First-principles data

crystal & case & functional & remark & result \\
\hline
oxygen vacancy (V_O) close to the interface between amorphous La₂O₃ and amorphous SiO₂ & 3.3 Å into the amorphous SiO2 from interface 2, at a site bonded to 2 Si & HISS & one site in one model; a metastable level in HSE06; the same calculation in HSE06 missed its lab check & ε(+1/0) − E_VBM, a-La₂O₃ 1.08 eV \\
H interstitial near the amorphous La₂O₃/amorphous HfO₂ interface & 0.7 Å into the amorphous La2O3 from interface 1, bonded to 1 O at charge +1, bonded to 1 Hf + 2 La at charge -1 & HSE & one site in one model; not converged with the cell's size; its depth differs with its charge; this method missed its lab check & ε(+1/-1) − E_VBM, a-La₂O₃ 2.87 eV; depth of the (+1/-1) defect level below the conduction band edge of amorphous La₂O₃ 1.85 eV; ε(+1/-1) − E_VBM, a-HfO₂ 3.55 eV; depth of the (+1/-1) defect level below the conduction band edge of amorphous HfO₂ 2.00 eV \\